Computed values

Compound	Symmetry	Case	Method	Result	experimental value
LaAgCd	P-62m	-	r²SCAN	magnetic moment 0.00 Bohr magnetons per atom	-
LiSrN	P42/mmc	-	r²SCAN	pure quadrupole resonance frequency of ⁷Li 0.370 MHz; ⁷Li quadrupolar coupling constant 0.740 MHz	-
KRhO2	R-3m	temperature: 300, grain: 20	Boltzmann equation in r²SCAN	directionally averaged lattice thermal conductivity κ_L at 300 K from the r2SCAN phonon BTE 34.94 W/m-K; 300 K lattice thermal conductivity (LTC) in the lowest-κ direction from r2SCAN Boltzmann transport calculations 11.33 W/m-K; anisotropy factor κ_lat(max)/κ_lat(min) at T = 300 K from the BTE with the r2SCAN meta-GGA 4.12; average frequency-normalised phonon linewidth at 300 K (Boltzmann transport, r2SCAN) 0.5 %; r2SCAN BTE coherent share of κ_lat at 300 K 0.0 %; lattice thermal conductivity κ_L at 300 K with 20 nm grains (r2SCAN) 11.7 W/m-K	-
TlIn2Cl3	Cmcm	-	vdW-DF-cx	ΔH_f -0.96 eV atom⁻¹	-
cinnabar (mercuric sulfide)	-	-	r²SCAN+rVV10	ΔH_f -0.24 eV atom⁻¹	formation enthalpy -0.302 eV/atom (298 K, red form)
La4PdTl12	Im-3m	-	r²SCAN	volume per atom 27.7 Å3/atom	-
AlB2-type yttrium diboride	-	-	r²SCAN with the coupling to phonons	electronic specific heat coefficient γ calculated with r2SCAN 2.84 mJ/(mol K²)	-
PbBi2S4	R-3m	-	r²SCAN+rVV10	ΔH_f -0.49 eV atom⁻¹	-
LiSrNi2N2	Amm2	-	r²SCAN+rVV10	volume per atom 14.9 Å3/atom	-
rubidium perrhenate	I41/a	-	r²SCAN	crystallographic density D_x 4.94 g/cm^3; formation energy ΔE_cp relative to the most competing phases -184 meV atom⁻¹; E_coh per atom 5.33 eV atom⁻¹	density 4.99 g/cm³ (H0_4)
ScNb2AlC2	P63/mmc	-	r²SCAN	crystallographic density D_x 5.58 g/cm^3; E_coh per atom 6.63 eV atom⁻¹; DOS at E_F 0.26 per eV per atom	-
NbWHSe4	P-6m2	-	HSE06	calculated energy gap 1.48 eV	-